{"formula": "Y6Bi2Sb3Te", "sg": "C2/m", "case": "neutral Sb self-interstitial (Sb_i), vs. pure elements, 36 atoms/cell", "xc": "DFT (r2SCAN)", "defect formation enthalpy ΔHf [eV]": 3.65}
{"formula": "Ti7Bi", "sg": "I4/mmm", "case": "neutral Ti-on-Bi antisite (Ti_Bi), 32-atom simulation cell, Bi-rich chemical potentials", "xc": "r2SCAN+SOC", "remark": "doubtful: it includes the strain energy of another functional's geometry", "defect formation enthalpy ΔHf [eV]": 0.83}
{"formula": "PtNiSb4", "sg": "P2/m", "case": "neutral Pt-on-Sb antisite (Pt_Sb) (next to 2 Ni, 1 Pt and 1 Sb), vs. pure elements, 24 atoms/cell", "xc": "BLYP", "remark": "doubtful: it includes the strain energy of another functional's geometry", "defect formation enthalpy ΔHf [eV]": 0.15}
{"formula": "BiSBr", "sg": "P21/m", "case": "neutral Li interstitial (Li_i), vs. pure elements, 24 atoms/cell", "xc": "r2SCAN+D3(BJ)", "defect formation enthalpy ΔHf [eV]": -1.22}
{"formula": "LiNi2P2", "sg": "I4/mmm", "case": "neutral Ni-site vacancy (V_Ni), vs. pure elements, 25 atoms/cell", "xc": "r2SCAN+rVV10", "defect formation enthalpy ΔHf [eV]": 1.29}
{"formula": "BaPd2PAs", "sg": "I4/mmm", "case": "neutral As-site vacancy (V_As), vs. pure elements, 30 atoms/cell", "xc": "DFT (PBEsol)", "defect formation enthalpy ΔHf [eV]": 2.26}
{"formula": "Cd3Zn3S2Se4", "sg": "P3m1", "case": "neutral S-site vacancy (V_S) (next to 4 Cd), vs. pure elements, 48 atoms/cell", "xc": "hybrid DFT (HSE06)", "defect formation enthalpy ΔHf [eV]": 2.98}
{"formula": "ZrTa2Pt2Se10", "sg": "P3m1", "case": "neutral Cu interstitial (Cu_i), vs. pure elements, 45 atoms/cell", "xc": "r2SCAN+D3(BJ)-ATM", "remark": "doubtful: it includes the strain energy of another functional's geometry", "defect formation enthalpy ΔHf [eV]": 0.26}